DFT results

We ran PBEsol ΔSCF on r2SCAN+rVV10 geometries on a surface Pd atom (bonded to 9 Pd, and to W of the adsorbate; 0.1 Å below the adsorbate-free surface's top heavy atom) beside reacted W(CO)6 (split into C5O5W (on Pd) and CO (on Pd)) on clean (111) surface of palladium (adsorbate coverage of 0.95 per nm²) (remark: its lab check passed, but had no case like this; other products may be lower) and found that its Pd 3d5/2 BE (vs. E_F, one-point calibration to experiment) is 335.49 eV and its binding energy offset of the palladium 3d5/2 photoemission peak from the substrate's own peak is 0.41 eV.